Calculated properties

As₂Se₃ (C2/m), substitutional vanadium on the arsenic site, Wyckoff letter i, multiplicity 4, bonded to 6 Se, mean bond length 2.68 Å by r2SCAN+rVV10 => μ_V in the PAW sphere at defect charge state q = 0 1.94 μ_B, μ_V in the PAW sphere at defect charge state q = -1 2.43 μ_B, μ_V in the PAW sphere at defect charge state q = -2 2.12 μ_B, μ_V in the PAW sphere at defect charge state q = -3 2.39 μ_B
Si₂CN₄ (Aea2), substitutional vanadium on the silicon site by DFT (r2SCAN) => μ_V in the PAW sphere at defect charge state q = -2 2.50 μ_B